Compound & Symmetry & Functional & Eg (PBE0) [eV] \\
\hline
HfCdO₃ & Pnma & PBE0 & 4.77 \\
Hf₅K₄O₁₂ & P3̄m1 & PBE0 & 5.46 \\